According to PBE, an ultrathin sheet of zirconium monochloride (remark: doubtful) has a density of states within about 0.4 eV of the Fermi level of 0.238 states/eV per atom.

According to PBEsol, an Al atom occupying a Fe lattice site (AlFe) (next to 6 Fe and 5 Ge) in iron germanide (Fe₃Ge₂) (space group P6̄m2) (Al doping level: 16.7%) has a density of states within about 0.4 eV of the Fermi level of 0.762 states/eV per atom, a spin polarisation near the Fermi level of -27.48 %, a net spin moment of the cell of 7.538 μB and a largest spin moment on one atom of 2.241 μB.

At the PBEsol level, an Ag atom occupying a Ni lattice site (AgNi) in Pd-Ni compound PdNi (space group C2/m) (Ag doping level: 12.5%) shows a density of states within about 0.4 eV of the Fermi level of 1.400 states/eV per atom, a spin polarisation near the Fermi level of -57.65 %, a net spin moment of the cell of 7.289 μB and a largest spin moment on one atom of 0.831 μB.

At the r2SCAN level, Ga substituting for Ge in Pt2GeSi (space group Pmn21) (25% Ga) shows a density of states within about 0.4 eV of the Fermi level of 0.224 states/eV per atom.

According to LDA (VWN), the Au-Cu-Sn compound Au₃Cu₃Sn₂ (space group Amm2) has a density of states within about 0.4 eV of the Fermi level of 0.280 states/eV per atom.

At the LDA level, Al substituting for Co (site 2 of 2) in Co3Ni2Si10 (space group C2/m) (1 in 6) shows a density of states within about 0.4 eV of the Fermi level of 0.270 states/eV per atom.

At the PBEsol level, a neutral missing N atom (VN) (site 1 of 4) in titanium niobium nitride (TiNb₇N₈) (space group Pmm2) (32-atom supercell) shows a density of states within about 0.4 eV of the Fermi level of 0.315 states/eV per atom.

According to SCAN, SiSn (space group P3m1) has a density of states within about 0.4 eV of the Fermi level of 0.141 states/eV per atom.

According to PBEsol, the Au-Co-Ni-Sn compound AuCo₂NiSn₄ (space group P2/m) has a density of states within about 0.4 eV of the Fermi level of 0.553 states/eV per atom and an energy of mixing from AuNi3Sn4 and AuCo3Sn4 in the P2/m structure of -2.572 meV/atom.

At the r2SCAN+rVV10 level, the Co-Ir compound CoIr₃ (space group Pm3̄m) shows a density of states within about 0.4 eV of the Fermi level of 1.316 states/eV per atom.

According to PBE, tin silicide (Sn₃Si₅) (space group P1) has a density of states within about 0.4 eV of the Fermi level of 0.170 states/eV per atom.

According to PBEsol, a W atom occupying a Ti lattice site (WTi) in titanium tantalum silicide (TiTaSi₄) (space group C2) (on 1 of 5 sublattice sites) has a density of states within about 0.4 eV of the Fermi level of 0.424 states/eV per atom.

At the PBEsol level, the W-Re compound W₄Re₃ (space group I4mm) shows a density of states within about 0.4 eV of the Fermi level of 0.755 states/eV per atom.

According to GFN1-xTB (tight binding), a Sb atom occupying a Se lattice site (SbSe) (next to 1 Nb and 2 W) in niobium tungsten selenide (NbWSe₄) (space group Pmma) (on 1 of 16 sublattice sites) has a density of states within about 0.4 eV of the Fermi level of 0.730 states/eV per atom.

At the PW91 level, a neutral missing Hf atom (VHf) in hafnium zirconium titanium nitride (HfZrTiN₃) (space group P3m1) (24-atom supercell) shows a density of states within about 0.4 eV of the Fermi level of 0.315 states/eV per atom.

According to r2SCAN, a La atom occupying a Sr lattice site (LaSr) in Sr-Ca compound SrCa₅ (space group C2/m) (on 1 of 6 sublattice sites) has a density of states within about 0.4 eV of the Fermi level of 1.143 states/eV per atom.

At the r2SCAN level, tungsten hafnium oxide (WHfO₄) (space group P4̄2₁m) shows a density of states within about 0.4 eV of the Fermi level of 0.253 states/eV per atom.

According to LDA, a Br atom occupying a Te lattice site (BrTe) (site 2 of 4) in TaW₃Se₄Te₄ (space group P3m1) (on 1 of 12 sublattice sites) has a density of states within about 0.4 eV of the Fermi level of 0.403 states/eV per atom.

According to LDA, TiMoS2Se2 (space group P3m1) (remark: doubtful) has a density of states within about 0.4 eV of the Fermi level of 0.266 states/eV per atom.

According to PBE, Al substituting for Pb (next to 10 Pb and 2 Sb) in Pb4Sb (space group P-1) (1 in 28) (remark: doubtful: the cells may differ in a second way, such as a distortion that only some of them made, so their differences needn't come from the stated change) has a density of states within about 0.4 eV of the Fermi level of 0.546 states/eV per atom.

According to LDA, an Au atom occupying a Cu lattice site (AuCu) in fluorite-type Al₂Cu (on 1 of 8 sublattice sites) has a density of states within about 0.4 eV of the Fermi level of 0.280 states/eV per atom.

According to r2SCAN, a N atom occupying an O lattice site (NO) (next to 1 W) in potassium titanium tungsten oxide (K₂TiWO₆) (space group Amm2) (on 1 of 18 sublattice sites) (remark: doubtful) has a density of states within about 0.4 eV of the Fermi level of 0.146 states/eV per atom.

According to PBE, a Zn atom occupying an Al lattice site (ZnAl) in Al-Cu compound AlCu (space group R3̄m) (on 1 of 16 sublattice sites) has a density of states within about 0.4 eV of the Fermi level of 0.306 states/eV per atom.

At the PBEsol+U level, titanium ruthenium oxide (TiRu₃O₈) (space group R3̄) shows a density of states within about 0.4 eV of the Fermi level of 0.663 states/eV per atom.

At the PBE level, the Pt-Au compound Pt₇Au (space group Fm3̄m) shows a density of states within about 0.4 eV of the Fermi level of 1.286 states/eV per atom.

At the PBE level, a neutral missing Ir atom (VIr) (site 1 of 2) in titanium ruthenium iridium oxide (TiRuIr₂O₈) (space group Pmmm) (24-atom supercell) shows a density of states within about 0.4 eV of the Fermi level of 0.553 states/eV per atom, a spin polarisation near the Fermi level of -6.23 %, a net spin moment of the cell of 0.700 μB and a largest spin moment on one atom of 0.197 μB.

According to r2SCAN+SOC, HfZrTi2N4 (space group P-1) has a density of states within about 0.4 eV of the Fermi level of 0.392 states/eV per atom.

According to PBEsol, a Ge atom occupying an Al lattice site (GeAl) (site 1 of 6) in Ta-Nb-W-Al compound Ta₂NbWAl₁₂ (space group Pmmm) (on 1 of 24 sublattice sites) has a density of states within about 0.4 eV of the Fermi level of 0.241 states/eV per atom.

At the BLYP level, L21 Ni₂MnSn shows a density of states within about 0.4 eV of the Fermi level of 0.641 states/eV per atom, a spin polarisation near the Fermi level of -26.74 % and a largest spin moment on one atom of 3.547 μB.

At the PBE level, Ga₄PN₃ (space group P3m1) shows a density of states within about 0.4 eV of the Fermi level of 0.059 states/eV per atom.

At the r2SCAN level, a Sb atom occupying a Nb lattice site (SbNb) in tantalum niobium carbide (TaNbC₂) (space group P3̄m1) (Sb doping level: 12.5%) shows a density of states within about 0.4 eV of the Fermi level of 0.327 states/eV per atom.

According to PBEsol, niobium carbide (space group Immm) has a density of states within about 0.4 eV of the Fermi level of 0.359 states/eV per atom, a Drude plasma energy (mean over directions) of 7.574 eV and a resistivity times mean free path, ρλ (mean over directions) of 7.100 10⁻¹⁶ Ω m².